First-principles data

According to LDA, cubic MoAl12 (space group Im-3) has an electronic density of states near the Fermi level (within about 0.4 eV) of 0.323 states/eV per atom. According to PBE, a monoclinic AuTeI(001) slab (space group P2_1/c) (10.7 Å thin film) has an IP of 5.67 eV. According to PBEsol, a monoclinic Na2Ag3Cl5(010) slab (space group C2/m) (7.9 Å thin film) has an E_surf of 0.29 J m⁻². At the PBE level, orthorhombic CoCuSi2 (space group Pmc2_1) (remark: doubtful: it includes the strain energy of another functional's geometry) shows a formation energy from the elements of -0.22 eV per atom. When undoped LaLuO3 (perovskite, Pnma) is measured, the optical gap is 5.6 eV. At the PBE0 level, Hf substituting for Lu (site 2 of 3) in LaLuO3 (space group P3m1) (11.1% Hf) shows a calculated widest DOS gap near the Fermi level E_F of 5.030 eV, a total magnetization of the cell of 1 μ_B and a largest single-site spin moment (m_max) of 0.082 μ_B. At the PBE level, a rhombohedral AgCuAl2(11-20) slab (space group R3m) (5.8 Å thin film) shows a vacuum work function of 4.25 eV. According to PBE, Au substituting for Ni in Fe3Co2Ni (space group P4/mmm) (1 in 4) has a lattice parameter a of 2.705 Å, a c-axis lattice parameter of 9.650 Å, a mean dopant-site bond length (CN = 8) of 2.640 Å and a relative variation of the volume per atom of 2.086 %. At the PBEsol level, a S_N center (next to 1 Al and 3 In) in rhombohedral InAlN2 (space group R3m) (on 1 of 14 sublattice sites) shows a lattice parameter a of 3.336 Å, a c-axis lattice parameter of 16.76 Å, a mean dopant-site bond length (CN = 4) of 2.374 Å and a relative variation of the volume per atom of 4.431 %. According to PBEsol, a neutral Ge_C center in rhombohedral Ge3C (space group R3m) (supercell of 28 atoms, under germanium-rich conditions) (remark: doubtful: it includes the strain energy of another functional's geometry) has a formation energy E_f of -0.17 eV. At the rev-vdW-DF2 level, a sheet of GeCrTe3 (space group R-3) (2 layers) shows a largest single-site spin moment (m_max) of 3.011 μ_B. At the AM05 level, a neutral Mg vacancy (site 4 of 7) in Mg14MoGa (space group Amm2) (32-atom cell, from the pure elements) (remark: doubtful: it includes the strain energy of another functional's geometry) shows a formation energy E_f of 0.89 eV. At the r2SCAN level, a Se_As center (site 2 of 2) in monoclinic Nb4As3P (space group C2) (on 1 of 12 sublattice sites) shows a lattice parameter a of 4.849 Å, a unit-cell parameter b of 11.69 Å, a c-axis lattice parameter of 4.850 Å, a mean dopant-site bond length (CN = 6) of 2.607 Å and a relative variation of the volume per atom of 0.028 %. At the rev-vdW-DF2 level, a sheet of W2MoS3Se3 (space group Cm) (2 layers) shows a hole eff. mass (directional harmonic avg.) of 1.121 m₀. According to SCAN, monoclinic Al8C3Si2Ge (space group Cm) (remark: doubtful: it includes the strain energy of another functional's geometry) has an E_mix (ref. Al8C3Si3 and Al8C3Ge3, both Cm) of -2.966 meV/atom. At the TPSS level, monoclinic Ga2Sc3N5 (space group C2/m) shows a calculated energy band gap of 1.16 eV. According to MACE-MPA-0 (machine-learned potential), the (111) surface of PdRu3 (space group Pm-3m) (4.4 Å film) has an E_surf of 1.91 J m⁻². According to r2SCAN, an orthorhombic Pb3Se2Te(001) slab (space group Immm) (13.2 Å thin film) has a calculated E_g (direct) of 1.251 eV. At the AM05 level, a neutral V_Si center (site 4 of 8) in orthorhombic GeSi15 (space group Amm2) (32-site supercell) shows a calculated energy gap between occupied and unoccupied states of 0.000 eV. At the PET-MAD-S 1.6 (machine-learned potential) level, K4AgAuSb2 (space group C2/m) shows an incompressibility of 17 GPa. At the revPBE level, cubic Ba2TiSnO6 (space group Fm-3m) shows a formation energy from the elements of -2.54 eV per atom. According to PET-OMAD-S (machine-learned potential), Ru4Al3Ge (space group Im-3m) has a formation energy from the elements of -0.59 eV per atom. According to PBEsol, a neutral Te vacancy in PbSnSTe (space group R3m) (28-atom cell) (remark: doubtful) has a total magnetization of the cell of 0.238 μ_B and a largest single-site spin moment (m_max) of 0.006 μ_B. At the HSE06@PBE level, Pb6S5Se (space group C2/m) shows a calculated E_g (direct) of 0.556 eV. According to PW91, a (11-20) film of GaAlN2 (about 8 Å thick, with Y for the outermost Al) has an IP of 3.74 eV.